DFT results

crystal  system  functional  remark  result
gas-phase reaction [CoCl2]2 → 2 CoCl2  -  a collision-limit estimate on ωB97M-V//PBE0-D3(BJ)  not checked against measurements; spin-contaminated; a ground state's spin is unsure  maximum possible log10 k∞ at 200 °C, k∞ in s⁻¹ 3.6; maximum possible log10 k∞ at 300 °C, k∞ in s⁻¹ 6.0; maximum possible log10 k∞ at 400 °C, k∞ in s⁻¹ 7.7
gas-phase reaction Si(OMe)3(OiPr) → Si(OMe)3 + OiPr  -  a collision-limit estimate on CCSD(T)//PBE0-D3(BJ)  not checked against measurements  maximum possible log10 k∞ at 200 °C, k∞ in s⁻¹ -38.9; maximum possible log10 k∞ at 300 °C, k∞ in s⁻¹ -28.6; maximum possible log10 k∞ at 400 °C, k∞ in s⁻¹ -21.3
the gas-phase reaction Zr(NMe2)3(OtBu) → Zr(NMe2)3 + OtBu  -  a collision-limit estimate on ωB97M-V//PBE0-D3(BJ)  not checked against measurements  maximum possible log10 k∞ at 200 °C, k∞ in s⁻¹ -35.5; maximum possible log10 k∞ at 300 °C, k∞ in s⁻¹ -25.8; maximum possible log10 k∞ at 400 °C, k∞ in s⁻¹ -19.1
the gas-phase reaction SnH(NMe2)3 → Sn(NMe2)3 + H  -  a collision-limit estimate on r²SCAN-D4//PBE0-D3(BJ)  not checked against measurements  maximum possible log10 k∞ at 200 °C, k∞ in s⁻¹ -10.8; maximum possible log10 k∞ at 300 °C, k∞ in s⁻¹ -6.0; maximum possible log10 k∞ at 400 °C, k∞ in s⁻¹ -2.6
gas-phase reaction Fe(C2H4)(CO)4 → Fe(CO)4 + C2H4  -  a collision-limit estimate on PBE0-D3(BJ)  not checked against measurements; a ground state's spin is unsure  maximum possible log10 k∞ at 200 °C, k∞ in s⁻¹ 7.1; maximum possible log10 k∞ at 300 °C, k∞ in s⁻¹ 9.2; maximum possible log10 k∞ at 400 °C, k∞ in s⁻¹ 10.8
gas-phase reaction ZnMe2 → ZnMe + Me  -  a collision-limit estimate on r²SCAN-D4//PBE0-D3(BJ)  not checked against measurements  maximum possible log10 k∞ at 200 °C, k∞ in s⁻¹ -14.1; maximum possible log10 k∞ at 300 °C, k∞ in s⁻¹ -8.5; maximum possible log10 k∞ at 400 °C, k∞ in s⁻¹ -4.6
the gas-phase reaction SbCl3(OH2) → SbCl3 + H2O  -  a collision-limit estimate on PBE0-D3(BJ)  not checked against measurements; a ligand is only loosely held; at the collision or kT/h limit  maximum possible log10 k∞ at 200 °C, k∞ in s⁻¹ 13.0
gas-phase reaction [Lu(NMe2)3]2 → 2 Lu(NMe2)3  -  a collision-limit estimate on ωB97M(2)//PBE0-D3(BJ)  not checked against measurements  maximum possible log10 k∞ at 200 °C, k∞ in s⁻¹ -11.6; maximum possible log10 k∞ at 300 °C, k∞ in s⁻¹ -6.2; maximum possible log10 k∞ at 400 °C, k∞ in s⁻¹ -2.4
gas-phase reaction ZnH(NEt2) → ZnH + NEt2  -  a collision-limit estimate on ωB97M(2)//PBE0-D3(BJ)  not checked against measurements  maximum possible log10 k∞ at 200 °C, k∞ in s⁻¹ -16.0; maximum possible log10 k∞ at 300 °C, k∞ in s⁻¹ -10.0; maximum possible log10 k∞ at 400 °C, k∞ in s⁻¹ -5.9
gas-phase reaction Ag(guan) → Ag + guan  guan: N,N'-diisopropyl-2-dimethylamidoguanidinato  a collision-limit estimate on r²SCAN-D4//PBE0-D3(BJ)  not checked against measurements  maximum possible log10 k∞ at 200 °C, k∞ in s⁻¹ -2.8; maximum possible log10 k∞ at 300 °C, k∞ in s⁻¹ 0.6; maximum possible log10 k∞ at 400 °C, k∞ in s⁻¹ 3.0
gas-phase reaction Ga(NiPr2)3 → Ga(NiPr2)2 + NiPr2  -  a collision-limit estimate on ωB97M(2)//PBE0-D3(BJ)  not checked against measurements  maximum possible log10 k∞ at 200 °C, k∞ in s⁻¹ -10.6; maximum possible log10 k∞ at 300 °C, k∞ in s⁻¹ -4.9; maximum possible log10 k∞ at 400 °C, k∞ in s⁻¹ -1.0
gas-phase reaction Ta(NtBu)(NEtMe)3 → Ta(NtBu)(NEtMe)2 + NEtMe  -  a collision-limit estimate on PBE0-D3(BJ)  not checked against measurements  maximum possible log10 k∞ at 200 °C, k∞ in s⁻¹ -19.7; maximum possible log10 k∞ at 300 °C, k∞ in s⁻¹ -12.6; maximum possible log10 k∞ at 400 °C, k∞ in s⁻¹ -7.6
gas-phase reaction SnCl3(OH) → SnCl2(OH) + Cl  -  a collision-limit estimate on PBE0-D3(BJ)  not checked against measurements  maximum possible log10 k∞ at 200 °C, k∞ in s⁻¹ -21.2; maximum possible log10 k∞ at 300 °C, k∞ in s⁻¹ -14.5; maximum possible log10 k∞ at 400 °C, k∞ in s⁻¹ -9.9
gas-phase reaction Al(dmap)3 → Al(dmap)2 + dmap  dmap: 1-dimethylamino-2-propoxo  a collision-limit estimate on ωB97M-V//PBE0-D3(BJ)  not checked against measurements  maximum possible log10 k∞ at 200 °C, k∞ in s⁻¹ -36.9; maximum possible log10 k∞ at 300 °C, k∞ in s⁻¹ -26.7; maximum possible log10 k∞ at 400 °C, k∞ in s⁻¹ -19.5
the gas-phase reaction Se(OMe)2 → Se(OMe) + OMe  -  a collision-limit estimate on ωB97M(2)//PBE0-D3(BJ)  not checked against measurements  maximum possible log10 k∞ at 200 °C, k∞ in s⁻¹ -8.3; maximum possible log10 k∞ at 300 °C, k∞ in s⁻¹ -3.5; maximum possible log10 k∞ at 400 °C, k∞ in s⁻¹ -0.2
gas-phase reaction [LuBr3]2 → 2 LuBr3  -  a collision-limit estimate on PBE0-D3(BJ)  not checked against measurements  maximum possible log10 k∞ at 200 °C, k∞ in s⁻¹ -4.3; maximum possible log10 k∞ at 300 °C, k∞ in s⁻¹ -0.2; maximum possible log10 k∞ at 400 °C, k∞ in s⁻¹ 2.6
gas-phase reaction Hf(SiH3)Cl3 → Hf(SiH3)Cl2 + Cl  -  a collision-limit estimate on ωB97M-V//PBE0-D3(BJ)  not checked against measurements  maximum possible log10 k∞ at 200 °C, k∞ in s⁻¹ -39.9; maximum possible log10 k∞ at 300 °C, k∞ in s⁻¹ -29.8; maximum possible log10 k∞ at 400 °C, k∞ in s⁻¹ -22.7
the gas-phase reaction BCl3(PMe3) → BCl3 + PMe3  -  a collision-limit estimate on r²SCAN-D4//PBE0-D3(BJ)  not checked against measurements  maximum possible log10 k∞ at 200 °C, k∞ in s⁻¹ 4.5; maximum possible log10 k∞ at 300 °C, k∞ in s⁻¹ 6.9; maximum possible log10 k∞ at 400 °C, k∞ in s⁻¹ 8.6
gas-phase reaction SiMe3(NH2) → SiMe3 + NH2  -  a collision-limit estimate on CCSD(T)//PBE0-D3(BJ)  not checked against measurements  maximum possible log10 k∞ at 200 °C, k∞ in s⁻¹ -31.7; maximum possible log10 k∞ at 300 °C, k∞ in s⁻¹ -23.0; maximum possible log10 k∞ at 400 °C, k∞ in s⁻¹ -17.0
gas-phase reaction GaF3(OMe2) → GaF3 + Me2O  -  a collision-limit estimate on r²SCAN-D4//PBE0-D3(BJ)  not checked against measurements  maximum possible log10 k∞ at 200 °C, k∞ in s⁻¹ 3.6; maximum possible log10 k∞ at 300 °C, k∞ in s⁻¹ 6.0; maximum possible log10 k∞ at 400 °C, k∞ in s⁻¹ 7.7
gas-phase reaction HfI3 → HfI2 + I  -  a collision-limit estimate on CCSD(T)//PBE0-D3(BJ)  not checked against measurements  maximum possible log10 k∞ at 200 °C, k∞ in s⁻¹ -22.7; maximum possible log10 k∞ at 300 °C, k∞ in s⁻¹ -16.0; maximum possible log10 k∞ at 400 °C, k∞ in s⁻¹ -11.3
gas-phase reaction Rh(MeCp)(chd) → Rh(chd) + MeCp  chd: 1,3-cyclohexadiene  a collision-limit estimate on ωB97M(2)//PBE0-D3(BJ)  not checked against measurements; far from the other functionals; a structure keeps a stray imaginary mode  maximum possible log10 k∞ at 200 °C, k∞ in s⁻¹ -32.3; maximum possible log10 k∞ at 300 °C, k∞ in s⁻¹ -23.0; maximum possible log10 k∞ at 400 °C, k∞ in s⁻¹ -16.4
gas-phase reaction LuI3 → LuI2 + I  -  a collision-limit estimate on PBE0-D3(BJ)  not checked against measurements  maximum possible log10 k∞ at 200 °C, k∞ in s⁻¹ -23.0; maximum possible log10 k∞ at 300 °C, k∞ in s⁻¹ -16.0; maximum possible log10 k∞ at 400 °C, k∞ in s⁻¹ -11.1
gas-phase reaction AsH3 → AsH2 + H  -  a collision-limit estimate on ωB97M(2)//PBE0-D3(BJ)  not checked against measurements  maximum possible log10 k∞ at 200 °C, k∞ in s⁻¹ -17.6; maximum possible log10 k∞ at 300 °C, k∞ in s⁻¹ -11.6; maximum possible log10 k∞ at 400 °C, k∞ in s⁻¹ -7.4